Calculated properties

formula; system; functional; remark; log10 of the net rate per site in s⁻¹, ignoring competing reactions (150 °C); log10 of the net rate per site in s⁻¹, ignoring competing reactions (250 °C); log10 of the net rate per site in s⁻¹, ignoring competing reactions (350 °C); log10 of the net rate per site in s⁻¹, ignoring competing reactions (450 °C)
(101) face of α-cristobalite (SiO2) bearing 4.9 silicon–hydrogen bonds per square nanometer; reaction Si-H* + MoCl5 → Si-MoCl4* + HCl, cell footprint 1.63 nm², gas pressure set to 10 Pa; transition-state theory on r²SCAN+rVV10; "this method missed its lab check on sticking probabilities; with estimated vibrations"; -11.0; -9.1; -7.7; -6.8
a-Si3N4 surface at coverages of 4.3 nm⁻² for F and 4.3 nm⁻² for NH; reaction F* + HfCl4 → Cl* + HfFCl3, cell footprint 1.16 nm², gas pressure set to 10 Pa; transition-state theory on HSE06-D3(BJ)//r²SCAN+rVV10; "r2SCAN+rVV10 missed its lab check on sticking probabilities; its edge-sharing tetrahedra may be unusually reactive; one patch of a glass that a learned potential made; the slab has a lower form"; -1.7; -1.4; -1.3; -1.2